DFT results

- scandium indium oxide ScInO3 (R3c), (11-20) face, film 5.4 angstroms in thickness: HSE03 computed lowest direct bandgap 3.160 eV
- chalcopyrite copper indium disulfide(110) surface, film 7.8 angstroms in thickness: PBEsol ionisation energy 5.1 eV; vs lab value: CuInS2 (I-42d): ionisation energy 5.05 eV
- tungsten titanium oxide WTiO4 (I-4m2), (100) face, film 5.9 angstroms in thickness: PBEsol+U DOS within ~0.2 eV of EF 0.412 states/eV per atom
- GaAlSb2 (Cm): WC DOS within ~0.2 eV of EF 0.392 states/eV per atom
- magnesium cadmium zinc oxide Mg2CdZnO4 (Pmm2), neutral point defect V_Zn, cell size N_atoms = 32: r²SCAN average nearest-neighbor outward relaxation at the defect site 0.178 Å, maximum change in position of a host atom 0.262 Å
- SnGeSiN4 (Pm), V substituting for Sn (site 1 of 2), 1 in 4: PBE total magnetization of the cell 0.997 Bohr magnetons, max. atomic spin moment ms 0.643 Bohr magnetons
- Mg6SeTe5 (P3m1): r²SCAN (remark: doubtful: it includes the strain energy of another functional's geometry) E_form -1.1 eV atom⁻¹
- Ca4Ti2SiGeO12 (I4/mmm): PBE (remark: doubtful: it includes the strain energy of another functional's geometry) ΔH_mix relative to Ca2TiSiO6 (P4/mmm) and Ca2TiGeO6 (P4/mmm) -2.832 meV atom⁻¹
- PbSnSTe (R3m), neutral Te vacancy, 28-atom cell, from the pure elements: PBE energy of formation 2.0 eV
- HAlO2 (Cmc21), neutral point defect V_Al, cell size N_atoms = 32: r²SCAN+D4 computed maximum bandgap in the neighbourhood of the Fermi energy 5.641 eV, computed HOMO-LUMO energy gap ΔEHL 0.000 eV
- Ag2PdP2O7 (C2/c), point defect N_O (site 2 of 4), site fraction 1/14: SevenNet-0 (machine-learned potential) substitution energy 3.8 eV
- Cd3S2Se (P-3m1), (11-20) surface, 3.9 Å film: LDA ionisation energy 5.5 eV
- Ge3Si11 (R3m): PBEsol (remark: doubtful) computed maximum bandgap in the neighbourhood of the Fermi energy 0.507 eV, computed HOMO-LUMO energy gap ΔEHL 0.507 eV
- iron platinum silicide FePtSi2 (P21): PBE atomic volume 13 Å^3/atom
- 4Ha-niobium(IV) selenide, sheet, layer count 1: rev-vdW-DF2 DOS within ~0.2 eV of EF 0.892 states/eV per atom
- magnesium zirconium oxide Mg2Zr3O8 (P63mc), point defect Bi_Zr, site fraction 1/6: MACE-MPA-0 (machine-learned potential) substitution energy 7.1 eV
- MnBi2Te4 (R-3m), sheet, 1 layer: PET-OMat-S+D3(BJ) (machine-learned potential) cleaving energy 0.4 J/m²
- GeSb2STe3 (R3m), point defect Bi_Ge, site fraction 1/4: rVV10 substitution energy 0.3 eV
- ThO2 (Fm-3m), N substituting for O, 1 in 16: PBEsol substitution energy 5.8 eV
- palladium copper phosphide PdCuP (P-62m): TPSS DOS within ~0.4 eV of EF 0.401 states/eV per atom
- InGaAlP3 (Imm2), (010) surface, 4.0 Å film: r²SCAN ionisation energy 5.7 eV
- titanium nickel germanide TiNiGe (Pnma): LDA computed band gap 0.0 eV
- intermetallic Mn3Sn(0001) surface (P63/mmc), film 4.2 angstroms in thickness: RPBE electron work function 4.1 eV
- sodium silver oxide Na3AgO (R-3m), point defect Cd_Ag, site fraction 1/7: PBEsol substitution energy 0.0 eV